Calculations on F6 Hg1 Na2 (space group P-31m, no. 162) with DFT (r2SCAN) yield a calculated least direct gap of 1.34 eV.
With hybrid DFT (HSE06), we obtain for ordered Sr0.5Ca0.5O (space group Fd-3m, no. 227) a calculated least direct gap of 4.83 eV.
Calculations on KB2F7 (space group C2) with DFT (PBE) yield a calculated least direct gap of 7.69 eV.
With hybrid DFT (HSE06), we obtain for F3 I1 O1 (space group Cm, no. 8) a calculated least direct gap of 4.75 eV.
With DFT (r2SCAN), we obtain for Ag2 F6 Li1 (space group Pc, no. 7) a calculated least direct gap of 0.33 eV.
With hybrid DFT (HSE06), we obtain for Ni1 O6 Pt2 Zn1 (space group Cmmm, no. 65) a calculated least direct gap of 2.75 eV.
With hybrid DFT (HSE06), we obtain for Mg2HgF6 (space group P-31m) a calculated least direct gap of 5.76 eV.
Calculations on B2 Hf1 Ir2 (space group Cc, no. 9) with DFT (r2SCAN) yield a calculated least direct gap of 0.78 eV.